Calculated properties

r2SCAN+rVV10 + harmonic transition-state theory on rescaled r2SCAN geometries and vibrations run on CW [P-6m2], He_i migration, slowest diffusion direction, parallel to the (001) plane (remark: not checked against measurements) finished: log₁₀ D (D in m²/s) at 100 °C = -34.2, log₁₀ D (D in m²/s) at 400 °C = -21.8, log₁₀ D (D in m²/s) at 800 °C = -16.0, apparent activation energy of the diffusion coefficient at 400 °C = 2.06 eV, base-10 logarithm of the Arrhenius prefactor for diffusion in m²/s at 400 °C = -6.4
HISS run on fluorite CaF2, hydrogen interstitial, spin-polarized, total moment 0 μB at charge state +1 and 1 μB at charge state 0 (remark: one charge is never the lowest (negative U); this method missed its lab check) finished: (0/+) charge transition level above the VBM = 7.12 eV, (0/+) charge transition level below the CBM = 3.47 eV
HSE06 run on 4H-SiC [P63mc], Ga on Si's site next to interstitial F, 4H polytype, charge -1, spin 1/2, on the hexagonal site of Si, about C1 symmetry, nucleus: C with 3 Si at 1.83 to 1.89 Å, with the most spin (remark: this charge is never the stable one) finished: isotropic ¹³C hyperfine coupling constant = 61.2 MHz, dipolar part of the ¹³C hyperfine interaction, (A∥ − A_iso)/2 = 57.2 MHz, net spin within the atom's Voronoi cell = 0.621 electrons, s-orbital spin population in the atom's PAW sphere = 0.020 electrons, Np↑ − Np↓ in the atom's PAW sphere = 0.320 electrons
r2SCAN run on Ge vacancy near the GeO2/Ge(001) interface, at a depth of 5.1 Å in the Ge from interface 1, site bound to 4 Ge, Fermi energy at the Ge valence band edge, Ge as reference state (remark: one site in one model; a nearby site is lower; a lower state of another sort isn't counted; not checked against measurements) finished: formation energy, charge state -4 = 3.99 eV
RPBE//rev-vdW-DF2 run on reaction Pt(CH2CHCH2)2* → Pt(CH2CHCH2)(CH2CHCH)* + H* on Si-terminated PtSi(011) (axes b < a < c) precovered with 3.8 N(CH3)2 per nm², slab area 1.58 × 10⁻¹⁴ cm² per cell finished: transition-state energy relative to the gas-phase reactant = 2.78 eV
B2GP-PLYP-D3(BJ)//ωB97X-D3(BJ) run on the gas-phase dissociative ionization e⁻ + SeMe(tBu) → Se(tBu)⁺ + CH3 + 2 e⁻ (remark: not checked against measurements) finished: thermochemical reaction threshold ΔE(0 K) = 10.94 eV
HSE06 on r2SCAN geometries run on amorphous oxide of In and Ga in the atomic ratio 2:1, In atom (bonded to 6 O; 2.63 Å from the defect) at interstitial H (charge -1; as a hydroxyl; nearest metals In at 2.6 Å, In at 2.6 Å, In at 2.8 Å, In at 2.9 Å and In at 3.3 Å) (remark: such values missed their lab check, which had only other elements; a learned potential made the glass; metals trap two of the electrons, and in HSE06 such forms are almost never as stable as charge +1) finished: ¹¹⁵In C_Q = 246 MHz
r2SCAN+rVV10 run on N2 adsorbed on α-cristobalite SiO2(101) with 4.9 F per nm², coverage 0.61 per nm², intact finished: slab deformation energy = 0.00 eV, deformation energy of the adsorbate = 0.00 eV, interaction energy of the deformed adsorbate and surface = -0.14 eV, Ec^nl contribution to E_ads = -0.08 eV, zero-point vibrational energy difference upon adsorption = 0.01 eV, highest-frequency harmonic mode of the adsorbate = 2428 cm-1